crystal	space group	case	experiment	functional	remark	result
Bi2Sb2TeSe5	-	sheet	-	GGA-PBEsol	-	EA 4.98 eV
Zr6FeAs2	P31m	-	-	mBEEF	-	density of states within about 0.4 eV of the Fermi energy 0.896 states/eV per atom
Fe-Co compound Fe5Co	P-3m1	(11-20) slab, 5.9 Å thin film	-	MEAM (force field)	-	surface energy γ 2.36 J/m²
Co-Sn compound CoSn4	Ccce	(110) slab, 8.2 Å thin film	-	HSE	-	workfunction 4.37 eV
La2O3 (lanthanum oxide)	R-3c	(0001) slab, 5.1 Å thin film	La2O3 (P-3m1): electron affinity 1.9 eV	MGGAC	-	EA 0.49 eV
(101) scheelite CaO4W surface	-	9.5 Å thin film	-	PET-OMAD-S (machine-learned potential)	-	surface energy γ 0.61 J/m²
SrCa2Al	P4/mmm	neutral Al vacancy, 32-atom cell, from the pure elements	-	r²SCAN	-	ΔE_f 0.60 eV
Ca3Al2O6	I4/mmm	-	-	r2SCAN+D4	-	hole conductivity effective mass (directional harmonic mean) 1.033 m_0
Sc-Zr-Pd-Ga compound ScZrPd4Ga2	P-6m2	Ag(Pd) defect (next to 3 Ga, 4 Pd, 3 Sc and 1 Zr), 1/16 substitution	-	r²SCAN	-	ΔE_sub 1.25 eV
(100) Br2Cl4Cs2Ir surface	I4/mmm	11.1 Å thin film	-	CHGNet 0.3.0 (machine-learned potential)	-	surface energy γ 0.08 J/m²
Co-Pd compound Co4Pd	R-3m	(11-20) slab, 8.9 Å thin film	-	HSEsol	-	workfunction 4.40 eV
Ti-Nb compound Ti5Nb2	C2/c	(001) slab, 8.0 Å thin film	-	MACE-MPA-0 (machine-learned potential)	-	surface energy γ 1.93 J/m²
RaSnF6	R-3	neutral F vacancy, 24-atom cell, from the pure elements	-	r2SCAN+D3(BJ)	-	ΔE_f 5.02 eV
Sc8Te (scandium telluride)	P-62m	(10-10) slab, 21.7 Å thin film	-	r²SCAN	-	density of states within about 0.2 eV of the Fermi energy 1.144 states/eV per atom
Ba3SrNb2O9 (barium strontium niobium oxide)	P-3m1	-	-	GGA-PBEsol	-	elastic constant C44 52.24 GPa; Poisson's ratio ν_H in the Hill approximation 0.269; v_L (polycrystal) 5.262 km/s; shear sound speed (polycrystalline) 2.958 km/s; θ_D from elastic constants 393.2 K
Co-Cu compound CoCu7	P21/m	(010) slab, 5.0 Å thin film	-	HSEsol	doubtful: the result may owe much to the strain of another method's geometry	magnetization M 0.26 μB/atom